Simulation summary

Within PBE, monoclinic AgSeS3 (C2, No. 5) is found to have a theoretical band gap of 1.3 eV.

cubic Rb2SiI6 (Fm-3m, No. 225) was studied in HSE06 with spin-orbit coupling, where its theoretical band gap equals 0.6 eV.